Q: What does r2SCAN+rVV10 give for YSr3Se4 (Cmmm)?
A: The Bader partial charge averaged over Sr sites is 1.44 e, the Bader partial charge averaged over Y sites is 1.84 e and the Bader partial charge averaged over Se sites is -1.54 e.